Computed values

## Ge4Se3S in P-1, Re on Ge's site, an ordered alloy, on the 2i site with 1 S + 2 Se neighbours at a mean 2.53 Å
r²SCAN+rVV10 with HSE06 band edges results
zero phonon line (electron capture at charge 0): 0.93 eV
relaxation energy (electron capture at charge 0): 0.20 eV
mean phonon energy (electron capture at charge 0): 20 meV
lower bound on the Huang Rhys factor (electron capture at charge 0): 10.2
classical barrier to nonradiative capture (electron capture at charge 0): 0.63 eV
emission width at 300 K (electron capture at charge 0): 0.25 eV

## galena (PbS) in Fm-3m, interstitial Mo
HSE06 results
distance from the Mo atom to its nearest neighbour, S (charge +4): 2.33 Å
distance from the Mo atom to its nearest neighbour, S (charge +3): 2.42 Å
distance from the Mo atom to its nearest neighbour, S (charge +2): 2.47 Å
distance from the Mo atom to its nearest neighbour, S (charge +1): 2.48 Å